Relaxed structures from a DFT study of P substituting for Sc at the coincidence interface of Al3Sc(111) with Si-terminated 3C-SiC(111)

They can include metastable forms and reference structures, such as a clean host or a free molecule. Learned potentials proposed many of the starting structures, and made any amorphous part.

A slab (Al72C52PSc23Si52, net moment 2 μB), relaxed in r2SCAN with the first 42 atoms held:
200
Lattice="11.5584 0 0 -5.7792 10.0099 0 0 0 35.03" pbc="T T F"
Si 0.038 0.011 13.966
Si 3.166 0.738 13.956
Si 6.247 1.494 13.966
Si 9.35 2.297 14.007
Si 0.934 3.042 13.97
Si 4.047 3.822 13.999
Si 7.133 4.646 13.97
Si -1.353 5.386 13.966
Si 1.764 6.127 13.999
Si 4.901 6.952 13.999
Si -3.546 7.731 13.956
Si -0.467 8.432 13.956
Si 2.645 9.213 13.97
C 1.39 1.29 14.541
C 4.519 2.018 14.539
C -3.136 5.917 14.541
C -0.034 6.62 14.539
C 6.227 8.263 14.539
C -2.209 8.97 14.476
C 0.899 9.693 14.541
C 9.83 0.523 14.655
C 7.574 2.768 14.655
C -0.912 3.6 14.655
C 2.263 4.312 14.652
C 5.369 5.163 14.652
C 3.079 7.427 14.652
Al 4.756 1.57 16.538
Al -0.542 6.639 16.538
Al 6.497 8.692 16.538
Al 1.865 1.313 16.568
Al 10.68 1.352 16.554
Al 7.867 1.618 16.554
Al -2.055 3.921 16.554
Sc 6.381 3.928 16.563
Sc 0.688 4.052 16.563
Al -3.393 6.317 16.568
Sc 3.642 8.921 16.563
Al 0.681 9.271 16.568
Al 3.391 4.073 16.657
Al 5.011 6.259 16.657
Al 2.309 6.569 16.657
Sc -2.209 8.97 16.673
P -0.431 1.788 4.792
Si -0.024 0.157 6.493
Si 3.115 0.768 6.533
Si 6.257 1.516 6.472
Si 9.516 2.248 6.495
Si 0.778 2.953 6.492
Si 4.005 3.83 6.463
Si 7.145 4.6 6.464
Si -1.319 5.362 6.535
Si 1.77 6.141 6.471
Si 4.901 6.927 6.461
Si -3.543 7.706 6.471
Si -0.434 8.456 6.503
Si 2.694 9.234 6.533
C 7.642 2.787 6.987
C 2.186 4.308 6.983
C 5.354 5.117 7.042
C 6.22 8.27 6.981
C 4.473 2.047 7.061
C -3.106 5.901 7.061
C 0.007 6.663 7.077
C 3.125 7.418 7.062
C -2.21 8.979 7.071
C 0.906 9.734 7.075
C 9.777 0.479 7.188
C 1.376 1.271 7.186
C -0.884 3.609 7.19
Si 7.599 2.8 8.94
Si 2.219 4.337 8.939
Si 5.349 5.117 8.945
Si 6.23 8.228 8.936
Si 9.787 0.49 9.04
Si 1.364 1.273 9.039
Si 4.467 2.044 8.965
Si -0.882 3.601 9.043
Si -3.107 5.896 8.966
Si 0.013 6.663 8.98
Si 3.13 7.422 8.968
Si -2.21 8.973 8.973
Si 0.907 9.738 8.979
C 6.667 6.415 9.549
C 4.908 0.245 9.568
C 8.016 1.015 9.595
C -0.432 1.793 9.621
C 2.69 2.569 9.591
C 5.81 3.32 9.551
C 8.889 4.096 9.591
C 0.464 4.874 9.597
C 3.564 5.619 9.555
C -1.769 7.172 9.568
C 1.358 7.939 9.58
C 4.465 8.703 9.592
C -3.988 9.48 9.582
Si 4.909 0.237 11.463
Si 8.017 1.018 11.484
Si -0.434 1.792 11.498
Si 2.695 2.564 11.483
Si 5.803 3.312 11.463
Si 8.891 4.091 11.482
Si 0.455 4.874 11.487
Si 3.569 5.626 11.471
Si 6.672 6.414 11.462
Si -1.775 7.172 11.463
Si 1.349 7.937 11.478
Si 4.473 8.712 11.484
Si -3.984 9.484 11.471
C 0.016 0.005 12.076
C 3.134 0.768 12.053
C 6.253 1.517 12.07
C 9.345 2.3 12.109
C 0.898 3.086 12.09
C 4.03 3.843 12.092
C 7.113 4.597 12.078
C -1.34 5.369 12.069
C 1.798 6.14 12.098
C 4.894 6.915 12.092
C -3.557 7.685 12.054
C -0.425 8.445 12.052
C 2.701 9.228 12.083
Al 0.627 2.307 18.894
Sc 3.476 2.299 18.897
Al 6.431 2.31 18.889
Sc 9.351 2.298 18.924
Al 7.925 4.747 18.894
Al -0.738 4.821 18.887
Sc 6.508 7.219 18.896
Sc 0.73 7.385 18.896
Al 2.163 9.848 18.893
Al 5.023 9.772 18.888
Al 2.081 4.808 18.965
Al 5.034 4.756 18.964
Al -2.153 7.301 18.951
Al 3.601 7.339 18.964
Al -3.681 9.759 18.951
Al -0.787 9.852 18.951
Sc 0.67 0.623 21.25
Al 3.559 0.626 21.294
Sc 6.464 0.644 21.251
Al 9.355 0.621 21.281
Al -0.756 3.138 21.282
Al 2.106 3.135 21.282
Al 5.007 3.128 21.29
Al 7.9 3.133 21.281
Sc -2.194 5.626 21.25
Al 0.686 5.647 21.291
Sc 3.573 5.634 21.28
Al 6.47 5.613 21.282
Al -3.64 8.126 21.294
Al 5.028 8.128 21.292
Al -0.756 8.151 21.295
Al 2.143 8.153 21.283
Al -0.767 1.463 23.633
Al 2.12 1.46 23.646
Al 5.022 1.465 23.645
Al 7.91 1.469 23.632
Al -2.201 3.962 23.632
Al 3.573 3.962 23.65
Al -3.643 6.463 23.646
Al -0.76 6.465 23.644
Al 5.024 6.469 23.65
Al -5.097 8.973 23.644
Al 0.687 8.98 23.644
Sc 0.689 3.966 23.658
Sc 6.463 3.969 23.657
Al 2.127 6.473 23.651
Sc -2.205 8.971 23.679
Sc 3.573 8.968 23.659
Al 0.683 2.327 26.045
Sc 3.575 2.282 25.956
Al 6.467 2.328 26.042
Sc 9.354 2.298 25.985
Al -0.736 4.783 26.041
Al 7.886 4.784 26.043
Sc 0.672 7.31 25.958
Sc 6.478 7.311 25.957
Al 2.156 9.792 26.044
Al 4.993 9.794 26.042
Al 2.16 4.816 26.134
Al 4.992 4.817 26.133
Al -2.204 7.331 26.065
Al 3.573 7.271 26.135
Al -3.627 9.792 26.064
Al -0.785 9.792 26.065
Sc 0.676 0.634 28.346
Sc 6.472 0.636 28.347
Sc -2.204 5.625 28.346
Al 2.069 3.14 28.376
Al 5.08 3.142 28.372
Al 0.664 5.573 28.374
Al 6.49 5.58 28.373
Al 2.166 8.187 28.374
Al 4.981 8.187 28.374
Al 9.354 0.602 28.529
Al -0.735 3.145 28.529
Al 7.885 3.148 28.527
Al 3.574 0.642 28.555
Al -3.658 8.131 28.552
Al -0.75 8.133 28.555

A slab (Al72C52PSc23Si52, net moment 1 μB), relaxed in r2SCAN with the first 42 atoms held:
200
Lattice="11.5584 0 0 -5.7792 10.0099 0 0 0 35.03" pbc="T T F"
Si 0.038 0.011 13.966
Si 3.166 0.738 13.956
Si 6.247 1.494 13.966
Si 9.35 2.297 14.007
Si 0.934 3.042 13.97
Si 4.047 3.822 13.999
Si 7.133 4.646 13.97
Si -1.353 5.386 13.966
Si 1.764 6.127 13.999
Si 4.901 6.952 13.999
Si -3.546 7.731 13.956
Si -0.467 8.432 13.956
Si 2.645 9.213 13.97
C 1.39 1.29 14.541
C 4.519 2.018 14.539
C -3.136 5.917 14.541
C -0.034 6.62 14.539
C 6.227 8.263 14.539
C -2.209 8.97 14.476
C 0.899 9.693 14.541
C 9.83 0.523 14.655
C 7.574 2.768 14.655
C -0.912 3.6 14.655
C 2.263 4.312 14.652
C 5.369 5.163 14.652
C 3.079 7.427 14.652
Al 4.756 1.57 16.538
Al -0.542 6.639 16.538
Al 6.497 8.692 16.538
Al 1.865 1.313 16.568
Al 10.68 1.352 16.554
Al 7.867 1.618 16.554
Al -2.055 3.921 16.554
Sc 6.381 3.928 16.563
Sc 0.688 4.052 16.563
Al -3.393 6.317 16.568
Sc 3.642 8.921 16.563
Al 0.681 9.271 16.568
Al 3.391 4.073 16.657
Al 5.011 6.259 16.657
Al 2.309 6.569 16.657
Sc -2.209 8.97 16.673
Si 3.124 0.758 6.498
Si 6.238 1.525 6.497
Si 9.356 2.296 6.506
Si 0.903 3.071 6.503
Si 4.009 3.841 6.501
Si 7.128 4.599 6.502
Si -1.32 5.377 6.503
Si 1.788 6.153 6.501
Si 4.908 6.91 6.501
Si -3.543 7.683 6.499
Si -0.434 8.456 6.501
Si 2.686 9.226 6.498
Si -5.762 9.995 6.501
C 9.798 0.501 7.078
C 1.346 1.277 7.077
C 4.457 2.045 7.073
C 7.576 2.803 7.077
C -0.875 3.586 7.081
C 2.233 4.359 7.08
C 5.351 5.114 7.079
C -3.101 5.888 7.077
C 0.011 6.665 7.079
C 3.132 7.429 7.077
C 6.238 8.199 7.076
C -2.213 8.973 7.072
C 0.904 9.736 7.073
Si 9.798 0.502 8.98
Si 1.347 1.278 8.979
Si 4.459 2.041 8.976
Si 7.572 2.804 8.979
Si -0.878 3.586 8.982
Si 2.235 4.358 8.983
Si 5.348 5.115 8.982
Si -3.103 5.889 8.979
Si 0.012 6.664 8.98
Si 3.133 7.429 8.98
Si 6.239 8.201 8.978
Si -2.21 8.972 8.973
Si 0.906 9.736 8.976
C 4.908 0.243 9.569
C 8.023 1.008 9.582
C -0.432 1.793 9.583
C 2.68 2.564 9.582
C 5.793 3.318 9.584
C 8.898 4.089 9.583
C 0.456 4.87 9.586
C 3.573 5.633 9.59
C 6.675 6.399 9.584
C -1.769 7.172 9.572
C 1.357 7.94 9.583
C 4.465 8.714 9.584
C -3.988 9.489 9.571
Si 4.91 0.235 11.464
Si 8.024 1.012 11.477
Si -0.434 1.792 11.477
Si 2.688 2.557 11.479
Si 5.795 3.31 11.48
Si 8.9 4.087 11.478
Si 0.447 4.87 11.481
Si 3.571 5.634 11.489
Si 6.677 6.408 11.48
Si -1.775 7.173 11.465
Si 1.348 7.937 11.479
Si 4.471 8.721 11.48
Si -3.982 9.493 11.465
C 0.017 0.01 12.07
C 3.135 0.768 12.054
C 6.256 1.513 12.07
C 9.35 2.297 12.102
C 0.894 3.084 12.084
C 4.023 3.842 12.098
C 7.117 4.591 12.084
C -1.341 5.368 12.071
C 1.794 6.138 12.099
C 4.897 6.921 12.099
C -3.556 7.689 12.055
C -0.426 8.444 12.054
C 2.701 9.226 12.084
Al 0.629 2.309 18.895
Sc 3.478 2.302 18.901
Al 6.431 2.309 18.888
Sc 9.351 2.298 18.923
Al 7.924 4.746 18.895
Al -0.736 4.82 18.888
Sc 6.509 7.218 18.893
Sc 0.729 7.383 18.894
Al 2.163 9.849 18.89
Al 5.023 9.773 18.884
Al 2.081 4.807 18.966
Al 5.035 4.754 18.967
Al -2.154 7.3 18.95
Al 3.601 7.339 18.962
Al -3.679 9.761 18.951
Al -0.788 9.854 18.952
Sc -2.195 5.626 21.249
Sc 0.672 0.628 21.251
Al 3.559 0.631 21.302
Sc 6.463 0.647 21.251
Al 9.356 0.629 21.271
Al -0.756 3.14 21.281
Al 2.109 3.135 21.291
Al 5.002 3.125 21.305
Al 7.898 3.132 21.281
Al 0.688 5.646 21.291
Sc 3.572 5.627 21.288
Al 6.469 5.608 21.282
Al -3.639 8.127 21.289
Al 5.031 8.127 21.277
Al -0.757 8.152 21.29
Al 2.141 8.151 21.274
Al -0.763 1.467 23.633
Al 7.913 1.468 23.635
Al -2.205 3.957 23.632
Al -3.646 6.451 23.636
Al -0.756 6.459 23.636
Al 2.134 6.48 23.643
Al 5.026 6.484 23.625
Al -5.093 8.98 23.627
Al 0.687 8.977 23.63
Sc 3.579 8.982 23.618
Al 2.138 1.472 23.671
Al 5.012 1.461 23.671
Sc 0.688 3.967 23.661
Al 3.568 3.962 23.694
Sc 6.452 3.954 23.674
Sc -2.205 8.959 23.672
Sc 0.676 7.299 25.946
Sc 6.492 7.32 25.927
Sc 9.371 2.291 25.992
Al -0.766 4.782 26.024
Al 7.867 4.761 26.04
Al 5 4.885 26.046
Al 3.592 7.312 26.045
Al -3.612 9.798 26.048
Al -0.782 9.775 26.05
Al 2.174 9.772 26.006
Al 5.01 9.798 26.011
Al 0.699 2.334 26.05
Sc 3.597 2.299 26.055
Al 6.491 2.281 26.067
Al -2.209 7.312 26.062
Al 2.128 4.851 26.164
Sc 6.518 0.493 28.323
Sc 0.704 0.613 28.326
P 3.884 4.605 28.272
Sc -2.277 5.581 28.344
Al 2.225 8.083 28.32
Al 5.001 8.149 28.327
Al 0.544 5.589 28.354
Al 6.425 5.623 28.352
Al 9.385 0.53 28.511
Al -0.771 3.122 28.543
Al 1.986 3.082 28.483
Al 7.903 3.065 28.522
Al -3.662 8.117 28.535
Al -0.777 8.051 28.534
Al 3.599 0.504 28.554
Al 5.21 2.765 28.651

A slab (Al72C52PSc23Si52, net moment 1 μB), relaxed in r2SCAN with the first 42 atoms held:
200
Lattice="11.5584 0 0 -5.7792 10.0099 0 0 0 35.03" pbc="T T F"
Si 0.038 0.011 13.966
Si 3.166 0.738 13.956
Si 6.247 1.494 13.966
Si 9.35 2.297 14.007
Si 0.934 3.042 13.97
Si 4.047 3.822 13.999
Si 7.133 4.646 13.97
Si -1.353 5.386 13.966
Si 1.764 6.127 13.999
Si 4.901 6.952 13.999
Si -3.546 7.731 13.956
Si -0.467 8.432 13.956
Si 2.645 9.213 13.97
C 1.39 1.29 14.541
C 4.519 2.018 14.539
C -3.136 5.917 14.541
C -0.034 6.62 14.539
C 6.227 8.263 14.539
C -2.209 8.97 14.476
C 0.899 9.693 14.541
C 9.83 0.523 14.655
C 7.574 2.768 14.655
C -0.912 3.6 14.655
C 2.263 4.312 14.652
C 5.369 5.163 14.652
C 3.079 7.427 14.652
Al 4.756 1.57 16.538
Al -0.542 6.639 16.538
Al 6.497 8.692 16.538
Al 1.865 1.313 16.568
Al 10.68 1.352 16.554
Al 7.867 1.618 16.554
Al -2.055 3.921 16.554
Sc 6.381 3.928 16.563
Sc 0.688 4.052 16.563
Al -3.393 6.317 16.568
Sc 3.642 8.921 16.563
Al 0.681 9.271 16.568
Al 3.391 4.073 16.657
Al 5.011 6.259 16.657
Al 2.309 6.569 16.657
Sc -2.209 8.97 16.673
Si 3.124 0.758 6.498
Si 6.238 1.525 6.497
Si 9.356 2.297 6.506
Si 0.903 3.071 6.503
Si 4.009 3.841 6.501
Si 7.128 4.599 6.502
Si -1.32 5.377 6.503
Si 1.789 6.153 6.501
Si 4.908 6.91 6.501
Si -3.543 7.683 6.499
Si -0.434 8.456 6.501
Si 2.686 9.226 6.498
Si -5.762 9.995 6.501
C 9.798 0.501 7.078
C 1.346 1.277 7.077
C 4.457 2.045 7.073
C 7.576 2.803 7.077
C -0.875 3.586 7.081
C 2.233 4.359 7.08
C 5.352 5.114 7.079
C -3.101 5.888 7.077
C 0.011 6.665 7.079
C 3.132 7.429 7.077
C 6.238 8.199 7.076
C -2.212 8.973 7.072
C 0.904 9.736 7.073
Si 9.798 0.502 8.98
Si 1.347 1.278 8.979
Si 4.459 2.041 8.976
Si 7.572 2.804 8.979
Si -0.878 3.586 8.982
Si 2.235 4.358 8.983
Si 5.348 5.115 8.982
Si -3.103 5.889 8.979
Si 0.012 6.664 8.98
Si 3.133 7.429 8.98
Si 6.239 8.201 8.978
Si -2.21 8.972 8.973
Si 0.907 9.736 8.976
C 4.908 0.243 9.569
C 8.023 1.009 9.582
C -0.432 1.793 9.583
C 2.68 2.564 9.582
C 5.793 3.318 9.584
C 8.898 4.089 9.583
C 0.456 4.87 9.586
C 3.573 5.633 9.59
C 6.675 6.399 9.584
C -1.769 7.172 9.572
C 1.357 7.94 9.582
C 4.465 8.714 9.584
C -3.988 9.489 9.571
Si 4.91 0.235 11.464
Si 8.024 1.012 11.477
Si -0.434 1.792 11.477
Si 2.688 2.557 11.479
Si 5.795 3.31 11.48
Si 8.9 4.087 11.478
Si 0.447 4.87 11.481
Si 3.571 5.634 11.489
Si 6.677 6.408 11.48
Si -1.775 7.174 11.465
Si 1.348 7.937 11.479
Si 4.471 8.721 11.48
Si -3.982 9.493 11.465
C 0.017 0.01 12.07
C 3.135 0.768 12.054
C 6.256 1.513 12.07
C 9.35 2.297 12.102
C 0.894 3.084 12.084
C 4.023 3.842 12.098
C 7.117 4.591 12.084
C -1.341 5.369 12.07
C 1.793 6.138 12.099
C 4.896 6.921 12.099
C -3.556 7.69 12.055
C -0.425 8.444 12.054
C 2.701 9.227 12.084
Al 0.628 2.307 18.895
Sc 3.476 2.301 18.901
Al 6.43 2.31 18.888
Sc 9.352 2.299 18.924
Al 7.924 4.746 18.894
Al -0.736 4.82 18.888
Sc 6.507 7.218 18.894
Al -2.154 7.299 18.95
Sc 0.729 7.383 18.893
Al 2.162 9.85 18.888
Al 5.022 9.771 18.886
Al 2.08 4.807 18.967
Al 5.034 4.755 18.965
Al 3.601 7.338 18.962
Al -3.68 9.761 18.951
Al -0.788 9.855 18.951
Sc -2.193 5.625 21.25
Sc 0.672 0.625 21.251
Al 3.557 0.631 21.302
Sc 6.462 0.65 21.251
Al 9.355 0.628 21.271
Al -0.755 3.136 21.282
Al 2.111 3.132 21.296
Al 5.004 3.127 21.299
Al 7.901 3.135 21.28
Al 0.688 5.642 21.29
Sc 3.575 5.628 21.288
Al 6.468 5.612 21.281
Al -3.639 8.126 21.29
Al 5.031 8.124 21.282
Al -0.757 8.151 21.289
Al 2.141 8.153 21.268
Al -0.769 1.459 23.636
Al 7.907 1.473 23.633
Al -2.199 3.956 23.632
Al -3.646 6.458 23.638
Al -0.757 6.452 23.633
Al 2.124 6.487 23.627
Al 5.017 6.474 23.642
Al -5.099 8.968 23.63
Al 0.68 8.986 23.627
Sc 3.568 8.981 23.619
Al 2.129 1.456 23.671
Al 5.002 1.476 23.672
Sc 0.698 3.949 23.675
Al 3.578 3.961 23.693
Sc 6.463 3.97 23.658
Sc -2.205 8.958 23.672
Sc 0.657 7.32 25.927
Sc 6.474 7.3 25.947
Al 6.446 2.334 26.047
Sc 9.333 2.29 25.992
Al -0.717 4.759 26.037
Al 7.916 4.783 26.026
Al 2.153 4.886 26.039
Al 3.553 7.31 26.048
Al -3.628 9.774 26.049
Al 2.135 9.798 26.015
Al 4.97 9.769 26.006
Al 0.654 2.275 26.072
Sc 3.548 2.3 26.056
Al -2.198 7.311 26.062
Al -0.799 9.799 26.051
Al 5.026 4.85 26.161
Sc 0.625 0.482 28.324
Sc 6.442 0.619 28.329
P 3.232 4.598 28.276
Sc -2.121 5.577 28.344
Al 0.741 5.617 28.349
Al 4.919 8.073 28.318
Al 2.143 8.153 28.331
Al 6.617 5.591 28.356
Al 9.323 0.527 28.51
Al -0.756 3.052 28.527
Al 5.158 3.093 28.475
Al 7.92 3.131 28.542
Al -3.623 8.044 28.533
Al -0.744 8.122 28.533
Al 3.548 0.5 28.55
Al 1.938 2.744 28.671

A slab (Al72C52PSc23Si52, net moment 1 μB), relaxed in r2SCAN with the first 42 atoms held:
200
Lattice="11.5584 0 0 -5.7792 10.0099 0 0 0 35.03" pbc="T T F"
Si 0.038 0.011 13.966
Si 3.166 0.738 13.956
Si 6.247 1.494 13.966
Si 9.35 2.297 14.007
Si 0.934 3.042 13.97
Si 4.047 3.822 13.999
Si 7.133 4.646 13.97
Si -1.353 5.386 13.966
Si 1.764 6.127 13.999
Si 4.901 6.952 13.999
Si -3.546 7.731 13.956
Si -0.467 8.432 13.956
Si 2.645 9.213 13.97
C 1.39 1.29 14.541
C 4.519 2.018 14.539
C -3.136 5.917 14.541
C -0.034 6.62 14.539
C 6.227 8.263 14.539
C -2.209 8.97 14.476
C 0.899 9.693 14.541
C 9.83 0.523 14.655
C 7.574 2.768 14.655
C -0.912 3.6 14.655
C 2.263 4.312 14.652
C 5.369 5.163 14.652
C 3.079 7.427 14.652
Al 4.756 1.57 16.538
Al -0.542 6.639 16.538
Al 6.497 8.692 16.538
Al 1.865 1.313 16.568
Al 10.68 1.352 16.554
Al 7.867 1.618 16.554
Al -2.055 3.921 16.554
Sc 6.381 3.928 16.563
Sc 0.688 4.052 16.563
Al -3.393 6.317 16.568
Sc 3.642 8.921 16.563
Al 0.681 9.271 16.568
Al 3.391 4.073 16.657
Al 5.011 6.259 16.657
Al 2.309 6.569 16.657
Sc -2.209 8.97 16.673
Si 3.124 0.758 6.498
Si 6.238 1.525 6.497
Si 9.356 2.296 6.506
Si 0.903 3.071 6.503
Si 4.009 3.841 6.501
Si 7.128 4.599 6.502
Si -1.32 5.377 6.503
Si 1.789 6.153 6.501
Si 4.908 6.91 6.501
Si -3.543 7.683 6.499
Si -0.434 8.456 6.501
Si 2.686 9.226 6.498
Si -5.762 9.995 6.501
C 9.798 0.501 7.078
C 1.346 1.277 7.077
C 4.457 2.045 7.073
C 7.576 2.803 7.077
C -0.875 3.586 7.082
C 2.233 4.359 7.08
C 5.352 5.114 7.08
C -3.101 5.888 7.077
C 0.011 6.665 7.079
C 3.132 7.429 7.077
C 6.238 8.199 7.076
C -2.212 8.973 7.072
C 0.904 9.736 7.073
Si 9.798 0.502 8.98
Si 1.347 1.278 8.979
Si 4.459 2.041 8.976
Si 7.572 2.804 8.979
Si -0.878 3.586 8.982
Si 2.235 4.358 8.983
Si 5.348 5.115 8.982
Si -3.103 5.889 8.979
Si 0.012 6.664 8.98
Si 3.133 7.429 8.981
Si 6.239 8.201 8.978
Si -2.21 8.972 8.973
Si 0.907 9.736 8.976
C 4.908 0.243 9.569
C 8.023 1.009 9.582
C -0.432 1.793 9.583
C 2.68 2.564 9.582
C 5.793 3.318 9.584
C 8.898 4.089 9.583
C 0.456 4.87 9.586
C 3.573 5.633 9.59
C 6.675 6.399 9.584
C -1.769 7.172 9.572
C 1.357 7.94 9.583
C 4.465 8.714 9.584
C -3.988 9.489 9.571
Si 4.91 0.235 11.464
Si 8.024 1.012 11.477
Si -0.434 1.792 11.477
Si 2.688 2.557 11.479
Si 5.795 3.31 11.48
Si 8.9 4.087 11.478
Si 0.447 4.87 11.481
Si 3.571 5.634 11.489
Si 6.677 6.408 11.48
Si -1.775 7.174 11.465
Si 1.348 7.937 11.479
Si 4.471 8.721 11.48
Si -3.982 9.493 11.465
C 0.017 0.01 12.07
C 3.135 0.768 12.054
C 6.256 1.513 12.07
C 9.35 2.297 12.102
C 0.894 3.084 12.084
C 4.023 3.842 12.098
C 7.117 4.591 12.084
C -1.341 5.369 12.071
C 1.794 6.138 12.099
C 4.897 6.921 12.099
C -3.556 7.689 12.055
C -0.425 8.444 12.054
C 2.701 9.227 12.084
Al 0.627 2.308 18.894
Sc 3.476 2.299 18.894
Al 6.433 2.309 18.885
Sc 9.352 2.297 18.923
Al 7.926 4.746 18.891
Al -0.737 4.82 18.888
Sc 6.507 7.22 18.894
Sc 0.732 7.382 18.9
Al -3.681 9.76 18.95
Al 2.164 9.846 18.893
Al 5.022 9.771 18.889
Al 2.08 4.808 18.967
Al 5.034 4.756 18.962
Al -2.151 7.301 18.953
Al 3.601 7.338 18.964
Al -0.786 9.85 18.951
Sc 0.67 0.624 21.25
Al 3.559 0.624 21.288
Sc 6.469 0.639 21.252
Al 9.358 0.621 21.28
Al -0.756 3.139 21.281
Al 2.104 3.139 21.283
Al 5.006 3.125 21.276
Al 7.906 3.129 21.27
Sc -2.19 5.626 21.252
Sc 3.57 5.638 21.287
Al 6.469 5.615 21.273
Al 0.687 5.652 21.306
Al -3.638 8.127 21.29
Al -0.751 8.147 21.303
Al 5.026 8.128 21.291
Al 2.141 8.152 21.291
Al -0.767 1.468 23.633
Al 2.112 1.469 23.635
Al 5.026 1.456 23.628
Al 7.914 1.462 23.632
Al -2.203 3.96 23.636
Al 3.587 3.952 23.625
Sc 6.473 3.957 23.618
Al -3.645 6.464 23.632
Al 5.027 6.458 23.641
Al -5.103 8.972 23.636
Sc 0.681 3.982 23.675
Al -0.757 6.475 23.67
Al 2.129 6.476 23.694
Sc -2.214 8.976 23.674
Al 0.689 8.957 23.671
Sc 3.576 8.968 23.661
Sc 3.578 2.264 25.928
Sc 6.467 7.311 25.946
Al 6.463 2.306 26.013
Sc 9.341 2.285 25.991
Al 0.674 2.355 26.041
Al 2.216 4.774 26.045
Al 5.018 4.779 26.047
Al 7.859 4.777 26.006
Al -2.218 7.335 26.048
Al 5.01 9.82 26.024
Al -0.788 4.784 26.068
Sc 0.677 7.28 26.056
Al -3.637 9.805 26.062
Al -0.782 9.776 26.051
Al 2.155 9.773 26.051
Al 3.621 7.283 26.164
Sc 6.445 0.618 28.328
Sc 0.68 0.723 28.345
Al 5.043 3.137 28.33
Al 6.372 5.579 28.317
Sc -2.351 5.654 28.322
P 2.521 5.864 28.279
Al 2.146 3.18 28.355
Al 5.054 8.287 28.351
Al 9.359 0.642 28.545
Al 3.57 0.65 28.537
Al -0.817 3.17 28.524
Al 7.81 3.156 28.507
Al -3.715 8.195 28.534
Al 2.165 8.28 28.481
Al -0.879 8.178 28.552
Al 0.267 5.655 28.665
